PBEsol run on Bi2 O4 Zn1 in C2/m, no. 12 finished: me* = 0.51 m₀
HSE06 run on KH2MnPO5 in Pmn21, (100) surface, 5.7 Å film (remark: not the ground state) finished: maximum spin magnetic moment on a single atom = 4.560 Bohr magnetons
r²SCAN run on Pd3 Se1 in P1, no. 1, Va_Se⁰, 32-site supercell finished: average nearest-neighbor outward relaxation at the defect site = -0.138 Å, largest displacement magnitude among host-lattice atoms = 0.547 Å
PBEsol run on F6 In1 Ni1 in R-3, no. 148, (10-10) face, 7.3-Å-thick slab finished: maximum spin magnetic moment on a single atom = 1.930 Bohr magnetons
r²SCAN run on V2Ru3Ge2 in R3m (remark: doubtful: the gap is so narrow that the bands may be crossed or inverted) finished: theoretical band-gap energy = 0.06 eV
r²SCAN run on ordered Ga0.5Al0.5Sb in C222, no. 21, As_Sb, 1 out of 16 (remark: doubtful: the cells may differ in a second way, such as a distortion that only some of them made, so their differences needn't come from the stated change) finished: a = 3.164 Å, doped-site bond distance d_avg, averaged over the 6 nearest neighbours = 2.814 Å, atomic volume change ΔΩ/Ω0 = -1.280 %
HSE06 run on B2 Co1 Mo2 in Immm, no. 71, (100) face, 9.4-Å-thick slab finished: theoretical band-gap energy = 0.00 eV
r²SCAN run on AgCuAu2Sn2 in Immm, (001) surface, 20.3 Å film finished: mean nearest-neighbour distance = 2.777 Å, film thickness measured between the outermost atomic centers = 18.26 Å, minimum interatomic distance = 2.713 Å
r2SCAN+D3(BJ) run on Se8 Ta3 W1 in Cm, no. 8, Va_Se⁰ (site 4 of 8), 36-site supercell finished: DOS within ~0.4 eV of EF = 0.314 states/eV per atom
HSE06 run on KNa2P in Fm-3m, (110) surface, 10.1 Å film finished: mean nearest-neighbour distance = 2.976 Å, film thickness measured between the outermost atomic centers = 10.26 Å, minimum interatomic distance = 2.813 Å
HSE06 run on α-PbO2-type GeO2, Cu_Ge, 1 out of 8 finished: substitutional energy = 6.45 eV
PBEsol run on Ti2C in I41/amd, V substituting for Ti, 1 in 16 finished: substitutional energy = 0.47 eV
SevenNet-l3i5 (machine-learned potential) run on Ag5 Ni1 Pt2 in Cmmm, no. 65 finished: formation energy = 0.09 eV/atom
rVV10 run on ordered PtSe1.2Te0.8 in P3m1, no. 156, S_Se (site 4 of 6), 1 out of 18 finished: substitutional energy = -0.03 eV
PET-MAD-S 1.6 (machine-learned potential) run on Al1 Ga3 In4 Se8 in P-42m, no. 111, Va_Ga⁰ (site 3 of 3), 32-atom supercell, referenced to the pure elements finished: energy of formation = 2.66 eV
LDA run on Co4 Si5 in P2_1/m, no. 11, Au_Co (site 1 of 4), 1 out of 16 (remark: doubtful: it includes the strain energy of another functional's geometry) finished: substitutional energy = 1.70 eV
r²SCAN run on Ga5 Pd1 in I4/mcm, no. 140 (remark: doubtful) finished: DOS within ~0.4 eV of EF = 0.216 states/eV per atom
HSE06 run on K2NiF4-type Sr2RuO4, (100) face, 9.6-Å-thick slab (remark: doubtful: it includes the strain energy of another functional's geometry) finished: surface formation energy = 1.13 J/m2
optB86b-vdW run on Bi5 Sb7 in Cm, no. 8, Sb_Bi⁰ (site 1 of 3), in the bismuth-rich limit, using a cell of 36 atoms (remark: doubtful: it includes the strain energy of another functional's geometry) finished: energy of formation = -0.02 eV
optB88-vdW run on ordered Mg7In0.5Ga0.5 in P4/mmm, no. 123, Pb_Ga, 1 out of 4 (remark: doubtful: it includes the strain energy of another functional's geometry) finished: substitutional energy = 0.06 eV
HSE06 run on ordered Zr0.5Ti0.5Se2 in P2/m, no. 10, Pt_Ti, 1 out of 4 (remark: doubtful: it includes the strain energy of another functional's geometry) finished: substitutional energy = 2.89 eV
sX-LDA run on As2 Sr3 in Immm, no. 71 finished: theoretical band-gap energy = 0.33 eV
r²SCAN run on Ge1 Sn2 Te4 in P-1, no. 2, Kr_i⁰, 35-atom supercell, referenced to the pure elements finished: energy of formation = 2.47 eV
HSE06+D3(BJ) run on Br2 I2 Pt1 in P-1, no. 2, Al_Pt, 1 out of 6 finished: theoretical largest energy gap near the Fermi level = 1.401 eV, theoretical electronic gap between occupied and empty levels = 0.000 eV